[MS1] orthorhombic Pb₅Se₄Te [Immm, no. 71] (remark: doubtful: it includes the strain energy of another functional's geometry): formation energy = -0.47 eV per atom
[PET-OMat-S (machine-learned potential)] orthorhombic W₂TaC [Cmmm, no. 65]: formation energy = -0.06 eV per atom
[DFT (LDA)] C4O2S4 [P21/c] (remark: doubtful: it includes the strain energy of another functional's geometry): formation energy = -0.22 eV per atom
[DFT-r2SCAN] hexagonal Al₃Fe₂RhHf₃ [P6̄2m, no. 189]: formation energy = -0.45 eV per atom
[optB88-vdW] tetragonal InCsSe [P4/nmm, no. 129]: formation energy = -0.87 eV per atom
[DFT-r2SCAN] monoclinic AlPd₂Si [P2₁/c, no. 14]: formation energy = -0.68 eV per atom
[rVV10] triclinic C₆H₅FN₂ [P1̄, no. 2]: formation energy = -0.23 eV per atom
[LAK] tetragonal Ni₂ZrP₂ [I4/mmm, no. 139]: formation energy = -0.80 eV per atom
[r2SCAN+rVV10] tetragonal MnPb₄Se₂Te₃ [I4mm, no. 107] (remark: not the ground state): formation energy = -0.53 eV per atom
[DFT-PBEsol] Hf2Ag5 [I4/mmm]: formation energy = -0.04 eV per atom
[SCAN] cubic SrSiS₃ [Pm3̄m, no. 221] (remark: doubtful: it includes the strain energy of another functional's geometry): formation energy = -1.07 eV per atom
[DFT-r2SCAN] LaCuSn2 [Cmcm]: formation energy = -0.60 eV per atom
[DFT-r2SCAN] monoclinic CuAg₂SiSTe₃ [Cm, no. 8]: formation energy = -0.17 eV per atom
[DFT-HSE06] MgNbOsAl [F-43m]: formation energy = -0.44 eV per atom
[DFT-PBEsol] tetragonal GaIn₅S₈ [I4̄, no. 82]: formation energy = -0.51 eV per atom
[DFT-HSE06] monoclinic AgAu₄Hf [C2/m, no. 12]: formation energy = -0.29 eV per atom